First-principles data

[r²SCAN + T-matrix and Boltzmann transport] wurtzite ZnO (space group P63mc), Mo on Zn's site, charge +2, 2 unpaired electrons, no free-carrier scattering, 1e20 defects/cm³ (remark: this method missed its lab check on dopants that give free carriers; leaves out scattering by the defect's spin or reorientation; the longest shear waves are probably too slow; rough, as an atom is too loosely held to be harmonic; its structure depends on the supercell's size): mean phonon-defect scattering rate from the mass change alone (0.5 THz) = 0.0028 ns⁻¹, mean phonon-defect scattering rate from the mass change alone (1 THz) = 0.045 ns⁻¹
[PBEsol (partly with r²SCAN force constants) + T-matrix and Boltzmann transport] α-Ge, substitutional Co dopant, neutral charge state, 1 unpaired electron, defect concentration 1 × 10²⁰ cm⁻³ (remark: the same calculation in r2SCAN missed its lab check; leaves out scattering by the defect's spin or reorientation; from a small supercell, whose images affect the defect strongly; the host's gap nearly or wholly closes in this functional; sensitive to a small gap between the defect's levels): mean phonon-defect scattering rate from the mass change alone (0.5 THz) = 0.00050 ns⁻¹, mean phonon-defect scattering rate from the mass change alone (1 THz) = 0.0092 ns⁻¹, mean phonon-defect scattering rate from the mass change alone (1.5 THz) = 0.078 ns⁻¹, mean phonon-defect scattering rate from the mass change alone (2 THz) = 0.62 ns⁻¹, mean phonon-defect scattering rate from the mass change alone (3 THz) = 1.5 ns⁻¹, mean phonon-defect scattering rate from the mass change alone (4 THz) = 0.33 ns⁻¹
[r²SCAN + T-matrix and Boltzmann transport] wurtzite GaN (space group No. 186), substitutional Ce impurity at the Ga site, net charge +1 per defect, number density 1 x 10^20/cm^3, scattering by free charge carriers excluded (remark: this method missed its lab check on dopants that give free carriers): mean phonon-defect scattering rate from the mass change alone (1 THz) = 0.050 ns⁻¹, mean phonon-defect scattering rate from the mass change alone (1.5 THz) = 0.29 ns⁻¹, mean phonon-defect scattering rate from the mass change alone (2 THz) = 1.2 ns⁻¹, mean phonon-defect scattering rate from the mass change alone (3 THz) = 14 ns⁻¹, mean phonon-defect scattering rate from the mass change alone (4 THz) = 74 ns⁻¹, mean phonon-defect scattering rate from the mass change alone (6 THz) = 26 ns⁻¹
[PBEsol (partly with r²SCAN force constants) + T-matrix and Boltzmann transport] zinc-blende BP (space group F-43m), Cr on B's site, charge -1, no free-carrier scattering, 1e20 defects/cm³ (remark: the same calculation in r2SCAN missed its lab check on dopants that give free carriers; from a small supercell, whose images affect the defect strongly): mean phonon-defect scattering rate from the mass change alone (1.5 THz) = 0.072 ns⁻¹, mean phonon-defect scattering rate from the mass change alone (2 THz) = 0.25 ns⁻¹, mean phonon-defect scattering rate from the mass change alone (3 THz) = 1.7 ns⁻¹, mean phonon-defect scattering rate from the mass change alone (4 THz) = 8.3 ns⁻¹, mean phonon-defect scattering rate from the mass change alone (6 THz) = 130 ns⁻¹, mean phonon-defect scattering rate from the mass change alone (8 THz) = 69 ns⁻¹
[HSE06 (partly with r²SCAN force constants) + T-matrix and Boltzmann transport] β-Si3N4 (space group P63/m), Zn on Si's site, neutral, 2 unpaired electrons, 1e20 defects/cm³ (remark: the same calculation in r2SCAN missed its lab check; leaves out scattering by the defect's spin or reorientation; this method makes the pure crystal's conductivity far too high; the force constants are rough): mean phonon-defect scattering rate from the mass change alone (2 THz) = 0.25 ns⁻¹, mean phonon-defect scattering rate from the mass change alone (3 THz) = 2.0 ns⁻¹, mean phonon-defect scattering rate from the mass change alone (4 THz) = 5.9 ns⁻¹, mean phonon-defect scattering rate from the mass change alone (6 THz) = 58 ns⁻¹, mean phonon-defect scattering rate from the mass change alone (8 THz) = 64 ns⁻¹, mean phonon-defect scattering rate from the mass change alone (12 THz) = 44 ns⁻¹
[r²SCAN + T-matrix and Boltzmann transport] monoclinic HfO2, substitutional Mn impurity at the Hf site, q = -2, S = 5/2, without phonon–carrier scattering, n_def = 1×10²⁰ cm⁻³ (remark: this method missed its lab check on dopants that give free carriers; leaves out scattering by the defect's spin or reorientation; the host's anharmonic force constants fit less well than usual): mean phonon-defect scattering rate from the mass change alone (1.5 THz) = 0.51 ns⁻¹, mean phonon-defect scattering rate from the mass change alone (2 THz) = 1.6 ns⁻¹, mean phonon-defect scattering rate from the mass change alone (3 THz) = 10 ns⁻¹, mean phonon-defect scattering rate from the mass change alone (4 THz) = 34 ns⁻¹, mean phonon-defect scattering rate from the mass change alone (6 THz) = 48 ns⁻¹, mean phonon-defect scattering rate from the mass change alone (8 THz) = 31 ns⁻¹
[PBEsol (partly with r²SCAN force constants) + T-matrix and Boltzmann transport] rhombohedral ZnInGaO4 (space group No. 160), substitutional Ti impurity at the Ga site, ordered approximant, net defect charge +1 e, 1×10²⁶ defects/m³, e-ph scattering omitted (remark: the same calculation in r2SCAN missed its lab check on dopants that give free carriers; the real, disordered material conducts heat much less well): mean phonon-defect scattering rate from the mass change alone (1.5 THz) = 0.056 ns⁻¹
[PBEsol (partly with r²SCAN force constants) + T-matrix and Boltzmann transport] zinc-blende InAs (space group F-43m), Ni on In's site, neutral, 3 unpaired electrons, 1e20 defects/cm³ (remark: the same calculation in r2SCAN missed its lab check; leaves out scattering by the defect's spin or reorientation; the change in the bonds probably reaches beyond the atoms calculated; from a small supercell, whose images affect the defect strongly; the host's gap nearly or wholly closes in this functional; sensitive to a small gap between the defect's levels): mean phonon-defect scattering rate from the mass change alone (0.5 THz) = 0.018 ns⁻¹, mean phonon-defect scattering rate from the mass change alone (1 THz) = 0.48 ns⁻¹, mean phonon-defect scattering rate from the mass change alone (1.5 THz) = 9.1 ns⁻¹, mean phonon-defect scattering rate from the mass change alone (2 THz) = 19 ns⁻¹
[HSE06 (partly with r²SCAN force constants) + T-matrix and Boltzmann transport] 3C-SiC (space group F-43m), Br on C's site, charge +1, no free-carrier scattering, 1e20 defects/cm³ (remark: the same calculation in r2SCAN missed its lab check on dopants that give free carriers; from a small supercell, whose images affect the defect strongly): mean phonon-defect scattering rate from the mass change alone (2 THz) = 0.45 ns⁻¹, mean phonon-defect scattering rate from the mass change alone (3 THz) = 3.1 ns⁻¹, mean phonon-defect scattering rate from the mass change alone (4 THz) = 16 ns⁻¹, mean phonon-defect scattering rate from the mass change alone (6 THz) = 250 ns⁻¹, mean phonon-defect scattering rate from the mass change alone (8 THz) = 110 ns⁻¹, mean phonon-defect scattering rate from the mass change alone (12 THz) = 61 ns⁻¹
[PBEsol (partly with r²SCAN force constants) + T-matrix and Boltzmann transport] corundum-type Ga2O3, substitutional Fe impurity at the Ga site, q = +2, S = 3/2, without phonon–carrier scattering, n_def = 1×10²⁰ cm⁻³ (remark: the same calculation in r2SCAN missed its lab check on dopants that give free carriers; leaves out scattering by the defect's spin or reorientation): mean phonon-defect scattering rate from the mass change alone (1.5 THz) = 0.011 ns⁻¹, mean phonon-defect scattering rate from the mass change alone (2 THz) = 0.039 ns⁻¹, mean phonon-defect scattering rate from the mass change alone (3 THz) = 0.28 ns⁻¹, mean phonon-defect scattering rate from the mass change alone (4 THz) = 2.0 ns⁻¹, mean phonon-defect scattering rate from the mass change alone (6 THz) = 4.5 ns⁻¹, mean phonon-defect scattering rate from the mass change alone (8 THz) = 6.1 ns⁻¹
[r²SCAN + T-matrix and Boltzmann transport] w-AlN, substitutional Ni impurity at the Al site, q = -1, S = 2/2, without phonon–carrier scattering, n_def = 1×10²⁰ cm⁻³ (remark: this method missed its lab check on dopants that give free carriers; leaves out scattering by the defect's spin or reorientation): mean phonon-defect scattering rate from the mass change alone (2 THz) = 0.18 ns⁻¹, mean phonon-defect scattering rate from the mass change alone (3 THz) = 1.1 ns⁻¹, mean phonon-defect scattering rate from the mass change alone (4 THz) = 4.7 ns⁻¹, mean phonon-defect scattering rate from the mass change alone (6 THz) = 70 ns⁻¹, mean phonon-defect scattering rate from the mass change alone (8 THz) = 55 ns⁻¹, mean phonon-defect scattering rate from the mass change alone (12 THz) = 44 ns⁻¹
[HSE06 (partly with r²SCAN force constants) + T-matrix and Boltzmann transport] zinc-blende GeSi, substitutional Cr impurity at the Ge site, modeled as ordered, net defect charge -1 e, 2S = 3, defects at 1 × 10²⁶ m⁻³, scattering by free carriers omitted (remark: the same calculation in r2SCAN missed its lab check on dopants that give free carriers; leaves out scattering by the defect's spin or reorientation; rough, as its electronic state depends on the k-points; the real, disordered material conducts heat much less well; rough, as an atom is too loosely held to be harmonic): mean phonon-defect scattering rate from the mass change alone (0.5 THz) = 0.00076 ns⁻¹, mean phonon-defect scattering rate from the mass change alone (1 THz) = 0.013 ns⁻¹, mean phonon-defect scattering rate from the mass change alone (1.5 THz) = 0.071 ns⁻¹, mean phonon-defect scattering rate from the mass change alone (2 THz) = 0.28 ns⁻¹, mean phonon-defect scattering rate from the mass change alone (3 THz) = 3.6 ns⁻¹, mean phonon-defect scattering rate from the mass change alone (4 THz) = 10 ns⁻¹